amorphous HfO2 film surface with an areal OH density of 6.7/nm², reaction [CH3S]* + HfCl4 → Cl* + [CH3S]HfCl3 at a full inhibitor layer of methanethiol (bound by MeSH + OH* → CH3S* + H2O; 3.3 per nm²), less one molecule per cell,, 1.19 nm² cell / optB88-vdW//r²SCAN+rVV10 (remark: not checked against measurements; one patch of a glass that a learned potential made) / reaction energy (from the separated reactants to the separated products) 0.13 eV